Simulation summary

## CsGeI2Br (Pmmm, orthorhombic), +2% equibiaxial strain in (001), other strain components zero
GGA-PBEsol results
remark: doubtful
conduction-band effective mass: 0.20 m₀

## half-Heusler LiMgP (F-43m, cubic)
GGA-PBE results
conduction-band effective mass: 0.32 m₀

## Y2InGaO6 (P-6m2, hexagonal)
GGA-PBE results
conduction-band effective mass: 0.39 m₀

## Al4PAs3 (Pmm2, orthorhombic)
AM05 results
conduction-band effective mass: 0.30 m₀

## ScIn2AlO6 (P-6m2), on the lattice of ScGa2AlO6
r²SCAN results
remark: doubtful
conduction-band effective mass: 0.71 m₀

## TiBiO3 (R-3)
optB88-vdW results
conduction-band effective mass: 0.48 m₀

## Hf2Sn2S7Se (Cm, monoclinic)
GGA-PBEsol results
remark: doubtful: the gap is so narrow that the bands may be inverted
conduction-band effective mass: 0.42 m₀

## Cs2Cu2TiSe4 (P4_2/mcm, tetragonal), external pressure of 0.5 GPa
GGA-PBEsol results
conduction-band effective mass: 0.76 m₀

## GaAlPAs (Pmm2, orthorhombic)
GGA-PBEsol results
conduction-band effective mass: 0.31 m₀

## CdZnW2O8 (P2, monoclinic), biaxially strained by +3% in the (100) plane
GGA-PBE results
remark: doubtful
conduction-band effective mass: 2.19 m₀

## Tl2ClI (Amm2), -1.5% uniaxial strain along [100]
GGA-PBEsol results
conduction-band effective mass: 0.31 m₀

## ZrGeTe4 (Cmc2_1, orthorhombic)
GGA-PBE results
conduction-band effective mass: 0.35 m₀

## B3P2As (Cm)
r²SCAN results
remark: doubtful
conduction-band effective mass: 0.34 m₀

## W4SeS7 (Cm, monoclinic), -3% equibiaxial strain in (100), other strain components zero
PBE+D3(BJ) results
remark: doubtful
conduction-band effective mass: 0.41 m₀

## Pb4HgSnSe6 (P-3m1, trigonal)
LDA results
conduction-band effective mass: 0.13 m₀

## AlGe2TaO6 (Fm-3m)
LDA results
conduction-band effective mass: 0.27 m₀

## Be2LuN2Cl (P-6m2, hexagonal)
RPBE results
conduction-band effective mass: 0.92 m₀

## PbMgS2 (P3m1, trigonal)
mBJ results
conduction-band effective mass: 0.65 m₀

## Sr2ZrTiO6 (Fm-3m, cubic), lattice parameters set to Ba2ZrTiO6 values
GGA-PBE results
conduction-band effective mass: 0.66 m₀

## Sn3Si2GeO12 (P2, monoclinic)
r²SCAN results
conduction-band effective mass: 0.43 m₀

## Li2TaNbO6 (C2), +0.5% uniaxial strain along [001]
GGA-PBE results
conduction-band effective mass: 1.92 m₀

## Mg2Zn4S5Se (P3m1)
GGA-PBE results
conduction-band effective mass: 0.18 m₀

## PbSrTi2O6 (Fm-3m, cubic)
GGA-PBEsol results
remark: doubtful
conduction-band effective mass: 0.59 m₀

## CaAl2ZrO6 (R32)
r²SCAN results
remark: doubtful
conduction-band effective mass: 1.40 m₀

## B1 CsBr
PBE+D3(BJ)+SOC results
conduction-band effective mass: 0.39 m₀

## Al6PAs3Sb2 (P3m1, trigonal), external pressure of 4 GPa
GGA-PBE results
conduction-band effective mass: 0.17 m₀

## Pb6SSe2Te3 (C2/m), +1.2% biaxial strain in the (001) plane
LDA results
conduction-band effective mass: 0.11 m₀

## Pb2HfTiO6 (Fm-3m), -1% biaxial strain in the (001) plane
r²SCAN results
remark: doubtful
conduction-band effective mass: 0.84 m₀

## Lu4Ti3O12 (R-3), -3% biaxial strain in the (0001) plane
r²SCAN results
remark: doubtful
conduction-band effective mass: 1.99 m₀

## CdZnAl4O8 (F-43m, cubic)
vdW-DF-cx results
conduction-band effective mass: 0.31 m₀

## HfSnS2Se2 (P3m1, trigonal)
r2SCAN+D3(BJ) results
conduction-band effective mass: 0.43 m₀

## cubic PbHfO3 (Pm-3m, cubic)
GGA-PBEsol results
conduction-band effective mass: 0.26 m₀